- tetragonal Al4Fe3Mn (P4/mmm), (110)-oriented surface: r²SCAN work function φ 4.50 eV